Formula	System	Functional	Remark	Result
clean NiSi(010) facet (space group No. 62 in the Pnma setting, shortest lattice vector b)	reaction Ru(tmm)(CO)3 → Ru(tmm)(CO)2* + CO* (with further changes of bonds; Ru(tmm)(CO)3 = tricarbonyl(trimethylenemethane)ruthenium), surface cell area 1.13 nm²	r²SCAN+rVV10	the slab has a lower form	d_TS(Ru–C) of the bond cleaved in the reaction 2.03 Å; lower bound on the imaginary frequency of the transition state 107 cm-1; zero-point correction to the TS energy referenced to the separated reactants -0.05 eV
bare Co(0001)	reaction Ru(dmbd)(CO)3 → Ru(dmbd)(CO)2* + CO* (dissociative adsorption; dmbd = 2,3-dimethylbutadiene), 0.84 nm² cell	r²SCAN+rVV10	-	d(Ru–C) at the TS (bond cleaved) 2.57 Å; lower bound on the imaginary frequency of the transition state 81 cm-1
pristine C54-TiSi₂(001)	reaction Ru(cymene)(chd) → Ru(chd)* + cymene* (Ru(cymene)(chd) = (1,3-cyclohexadiene)(p-cymene)ruthenium), surface cell area 1.57 nm²	r²SCAN+rVV10	other bonds change too; the saddle covers only part of the step; the saddle may be that of another motion; the slab has a lower form	smallest of the 6 scissile ruthenium–carbon bond distances at the transition state 2.30 Å; longest ruthenium–carbon distance in the transition state among the 6 such bonds broken in the reaction 4.06 Å; lower bound on the imaginary frequency of the transition state 46 cm-1
O-precovered Ru(0001) (θ = 0.25 ML, hcp hollows, 2×2 structure)	reaction Ru(dmbd)(CO)3 → Ru(dmbd)(CO)2* + CO* (Ru(dmbd)(CO)3 = tricarbonyl(2,3-dimethylbutadiene)ruthenium), surface cell area 1.01 nm²	r²SCAN+rVV10	-	d_TS(Ru–C) of the bond cleaved in the reaction 2.11 Å; lower bound on the imaginary frequency of the transition state 149 cm-1; zero-point correction to the TS energy referenced to the separated reactants -0.02 eV
Ta(110) clean surface	reaction Ru(dmbd)(CO)3 → Ru(dmbd)(CO)2* + CO* (dissociative adsorption; dmbd = 2,3-dimethylbutadiene), 1.23 nm² supercell	r²SCAN+rVV10	-	d(Ru–C) at the TS (bond cleaved) 2.18 Å; lower bound on the imaginary frequency of the transition state 113 cm-1
bare Cu(111)	reaction RuCpEt(CO)2 → Ru(C5H5)Et(CO)* + CO* (RuCpEt(CO)2 = dicarbonyl(cyclopentadienyl)(ethyl)ruthenium), 0.88 nm² cell	r²SCAN+rVV10	-	d_TS(Ru–C) of the bond cleaved in the reaction 2.43 Å; lower bound on the imaginary frequency of the transition state 139 cm-1